Simulation summary

| formula | symmetry | system | method | remark | result |
|---|---|---|---|---|---|
| the reaction HN(CH3)2* → CH3NHCH2* + H* on Ir(111) | - | - | rev-vdW-DF2 | this method missed its lab check | Ea from the adsorbed reactant 0.77 eV; energy of the activated complex relative to the reactant in the gas phase -0.79 eV |
| adsorbed C2H6 on Al-terminated Al3Ti(110) | - | - | optB88-vdW//rev-vdW-DF2 | the same calculation in rev-vdW-DF2 missed its lab check | adsorption energy (negative values indicate binding) -0.25 eV; energy of formation from CH4(g) and H2(g) 0.46 eV |
| Σ5 (310)[001] symmetric tilt coincidence-site-lattice boundary in CsCl-type IrAl with Cu occupying the Al site | - | on the most open Al site of the GB, 1 solute/0.85 nm² | DFT (r2SCAN) | not checked against measurements | energy change on moving the solute from a substitutional site in bulk IrAl to the segregation site 0.44 eV |
| a-InGaZnO (In:Ga:Zn = 4:1:1) | - | O atom (bonded to 3 In and 1 Ga; 2.64 Å from the defect) at interstitial H (charge -1; as a hydroxyl; nearest metals Zn at 2.3 Å, Ga at 2.5 Å, In at 2.5 Å, Zn at 2.7 Å and Ga at 2.8 Å) | DFT (r2SCAN) | not checked against measurements; a learned potential made the glass; it may ionize in a larger cell; metals trap two of the electrons, and in HSE06 such forms are almost never as stable as charge +1; without the cell's charged background, about 0.2 eV higher per unit of positive charge; with the core hole its sign may differ | ΔEB(O 1s, initial state) with respect to the pristine-film O average -0.03 eV; initial-state chemical shift of the O 1s XPS binding energy from the same atom's defect-free value -0.09 eV |
| I_Ni in NiSi2(111) (Si-terminated, site depth 3.8 Å) | - | relaxed I position: off-site | r²SCAN+rVV10 on rescaled rev-vdW-DF2 geometries | the same calculation in rev-vdW-DF2 missed its lab check on pure metals; a host atom moved far off its site; metastable, as a structure with a displaced host atom lies lower | formation energy of substitutional I on the Ni site, with μ_I from gas-phase HI − ½ H2 and μ_Ni from ferromagnetic bulk Ni 7.37 eV |
| cubic In2O3 | - | oxygen divacancy (V_{O}–V_{O}), N↑ − N↓ equivalent to 1 μB at q = +3 and 0 μB at q = +2, higher-lying local minimum at q = +3 | HISS | one charge is never the lowest (negative U); the pair isn't bound at some charges; from an extrapolated curve; such barriers missed their lab check, and real ones can be far lower | Eb,n (classical, CC diagram, q = +3 before capture) 0.46 eV |
| NiAl | Pm-3m | in uniaxial strain normal to (100), lateral lattice held | DFT (r2SCAN) | run without spin, though a magnetic state lies lower at the highest stress; past the first instability in r2SCAN | strain energy at 21% tensile strain 238.0 meV/atom; strain energy at 24% tensile strain 295.6 meV/atom; strain energy at 27% tensile strain 356.5 meV/atom; strain energy at 30% tensile strain 420.4 meV/atom; strain energy at 33% tensile strain 486.5 meV/atom; strain energy at 36% tensile strain 554.8 meV/atom |
| interstitial Sr atom in organosilicate glass (SiCOH) with 25% CH2 bridges | - | +2 charge state, Fermi level at the middle of the gap, averaged over supercells using the most stable site in each | HSE06 on r²SCAN geometries | not checked against measurements; the glass is a bond-switching model | solution energy relative to a free Sr atom -2.83 eV |
| a free-standing (011) film of 8 cation layers cut from polar orthorhombic (Pca21) ZrO2 | - | polar axis c, with 1 H2O taken up on each face per 38 Å² cell | r²SCAN+rVV10 | not checked against measurements; it may have no barrier to the lower form; only metastable | film-center polar displacement along the bulk polar direction divided by the bulk polar displacement 63 %; mid-film cation–anion polar displacement (in-plane magnitude) 0.192 Å; cation off-centring towards the positive face, measured relative to the anions at the film centre 0.067 Å |
| a-Al2O3 (7.2 OH/nm²) | - | surface Al atom (bonded to 4 O; 3.0 Å below the surface's top heavy atom; one of 4 alike) | r²SCAN+rVV10 | one small patch, and a learned potential made the glass; the surface is metastable, as it has a lower form | distance from Al to its nearest bonded O neighbour 1.72 Å; max. Al-O bond distance 1.80 Å |
| loss of one H atom from adsorbed CH3CH2CH3 to the Hf/N-terminated HfN(100) surface, leaving CH3CH2CH2* and H* | - | - | optB88-vdW//rev-vdW-DF2 | not checked against measurements; the program warned about an electronic state | reaction energy with each species adsorbed separately -0.27 eV |
| the gas-phase dissociation TeMe(NCO) → TeMe + NCO | - | - | B2GP-PLYP-D3(BJ)//ωB97X-D3(BJ) | not checked against measurements | bond dissociation energy at 0 K 2.65 eV |
| CH3CHC/Ru(10-11) | - | - | rev-vdW-DF2 | this method missed its lab check | energy of formation from CH4(g) and H2(g) 1.61 eV |
| electron-induced gas-phase heterolysis of TeO2(OH)2 to TeO2(OH)⁺ and OH⁻ with rearrangement of the cation | - | - | B2GP-PLYP-D3(BJ)//ωB97X-D3(BJ) | not checked against measurements | 0 K thermochemical threshold energy 10.38 eV |
| amorphous SiO2 with 4.1 OH per nm² | - | reaction OH* + MeSO3H → O3SMe* + H2O (surface group's replacement), 1.45 nm² cell | ωB97M-V//r²SCAN+rVV10 | not checked against measurements; one patch of a glass that a learned potential made | energy barrier measured from the adsorbed state 0.94 eV; apparent activation energy (TS relative to the separated reactants) -0.19 eV; ΔE‡_rev (adsorbed products) 0.73 eV |
| gaseous FeCpMe(CO)⁺ | - | quartet, cation of: carbonyl(cyclopentadienyl)(methyl)iron | r²SCAN-D4//ωB97X-D3(BJ) | a ground state's spin is unsure | ΔEel(quartet → doublet) 0.04 eV |